With ωB97M-V/SMD//B3LYP-D4 with no outer waters, we obtain for [Co(C₇H₃NO₄)(H₂O)₃]⁰(aq) (distorted octahedral, quartet, ligand bound by 2 carboxyl O and 1 ring N; ligand, in any protonation state: dipicolinate) a Wiberg bond order from Co to the ligand's ring N of 0.21, a Wiberg bond order from Co to the ligand's carboxyl O of 0.17, a lowest Wiberg bond order from Co to water of 0.14 and a highest Wiberg bond order from Co to water of 0.17.
Calculations on a defect pair of a vacant nitrogen site and boron at the aluminum position in aluminum nitride (AlN) (spin-polarized, total moment 0 μB at charge state +1 and 1 μB at charge state 0) with r²SCAN + one-dimensional multiphonon theory with HSE06 coupling (remark: other routes probably dominate; such values missed their lab check badly, and real capture can be far faster) yield a direct multiphonon capture cross-section at 300 K (electron capture at charge +1) of 3.5e-16 cm².
With PBEsol + Landauer transport, we obtain for Si at the fcc Cu Σ7 (111) twist GB (on Cu sites, solute coverage 2.58 atoms/nm²) (remark: the same calculation in r2SCAN missed its lab check on pure metals' clean boundaries; the solute changed the boundary's structure; may not be converged) a specific resistance added to the clean boundary's of 0.059 fΩ m², a specific resistance of 0.165 fΩ m², a mean electron reflection probability of 15.5 % and a Landauer conductance per area of 0.9412 ×10¹⁵ S/m².
Calculations on a Cl atom (in Cl3Ti; bonded to Ti, and to Pd of the surface; one of 3 alike) of the adsorbed product of the step TiCl4 → TiCl3* + Cl* on adsorbate-free Pd(111) (surface coverage 0.95 nm⁻²) with PBEsol ΔSCF on r²SCAN+rVV10 geometries (remark: not checked against measurements; the product may have lower forms) yield a core-level Cl 2p3/2 binding-energy shift (relative to Cl bonded to Ti in gaseous TiCl4, after adding the adsorbate-free surface's work function) of -2.47 eV.
With DD-RSH-CAM, we obtain for K on Mo's site in 2H-MoSe2 [P63/mmc] (remark: this charge state isn't settled) a distance from the K atom to its nearest neighbour, Se (charge -3) of 2.79 Å and a displacement of the K atom from the lattice site (charge -3) of 0.05 Å.
Calculations on a defect pair of yttrium at the aluminum position and lanthanum at the aluminum position in alpha-alumina (charge -1, spin 1/2, about C1 symmetry, nucleus: La with 9 O at 2.18 to 3.06 Å, part of the defect, 3.37 Å from the atom with the most spin) with DD-PBE0 on HSE06 geometries (remark: hardly checked against measurements for such a metal; the isotropic part lacks core polarization) yield an isotropic ¹³⁹La hyperfine coupling a of 105 MHz and an axial ¹³⁹La hyperfine coupling b (A∥ = a + 2b) of 7.65 MHz.
Calculations on one Kr atom on free-standing monolayer h-BN with a 16-atom hole (four rings, fused as in pyrene) whose 10 rim atoms each carry one H (relaxed defect with distinct sides, one designated upper) with rev-vdW-DF2 on r²SCAN+rVV10 geometries (remark: r2SCAN+rVV10 missed its lab check on the few such cases measured) yield an adsorption energy (in its physisorption well on the way in from above, negative if bound) of -0.128 eV.
Calculations on an O atom (in CH3O; bonded to C, and to 3 Ti of the surface) of reacted MeOH (split into CH3O (on Ti) and H (on Ti)) on adsorbate-free Ti(0001) (surface coverage 0.84 nm⁻²) with r²SCAN+rVV10 (remark: other products may be lower) yield a bond length O-C of 1.44 Å, a shortest bond length O-Ti (to the surface) of 2.08 Å, a longest bond length O-Ti (to the surface) of 2.10 Å and a height above the adsorbate-free surface's top heavy atom of 1.3 Å.
Calculations on the second intermediate along the pathway by which HF breaks the Si–O bond of Si(OH)₂F-OSiH₃ (a cluster representing SiO₂) in water (2 further explicit waters, etchant at 1 mol/L, associative path; at this point: adduct) with ωB97M-V/SMD//B3LYP-D4 yield a Si-O Wiberg bond order (bond to the leaving group) of 0.40, an intrinsic atomic orbital charge on the central Si of 1.98 e and an intrinsic atomic orbital charge on the leaving O of -0.85 e.
Calculations on the gas-phase abstraction Mo(PhMe)2 + OH → Mo(cyclo[C(CH2)CHCHCHCHCH])(PhMe) + H2O with PBE0-D3(BJ)//ωB97X-D3(BJ) (remark: the same calculation in ωB97M-V missed its lab check on activation energies) yield an activation enthalpy at 298 K (from separated reactants, doublet path) of -102.5 kJ/mol.
With r²SCAN-D4//ωB97X-D3(BJ), we obtain for the gas-phase dissociative ionization e⁻ + Se(NH2)(NHtBu) → Se(NHtBu) + NH2⁺ + 2 e⁻ (remark: not checked against measurements) a thermochemical threshold energy at 0 K of 13.11 eV.
Calculations on NH₃-induced splitting of Si(OSiH₃)₃-OH (SiO₂ model cluster) at its Si–O bond under aqueous conditions (explicit solvation by 3 further H2O, 1 mol dm⁻³ etchant, associative mechanism as an alternative to the lowest route found) with LC-ωPBE-D3(BJ)/SMD//B3LYP-D4 (remark: this method missed its lab check) yield a Gibbs energy barrier at 25 °C (largest rise from the reactants or any minimum reached first) of 131.1 kJ/mol.